Calculated properties

SiCl₄* dissociation to SiCl₃* + Cl* on the Ru/Si termination of CsCl-type RuSi(110), F-precovered at 12.3 nm⁻², lateral cell area: 0.97 nm²
functional: r2SCAN+rVV10//rev-vdW-DF2
remark: the same calculation in rev-vdW-DF2 missed its lab check on clean surfaces' barriers; the layer has a lower arrangement that the search missed; the surface itself rearranges; counts from the reactant's rearranged layer; the top may be too high, as its layer is in a higher form than the reactant's; may include a further rebuilding of the surface; only an estimate, as no saddle converged; DFT didn't follow the whole path; the clean surface's value is doubtful; it binds differently on the clean surface
TS energy shift, covered minus clean surface, gas-referenced: 2.41 eV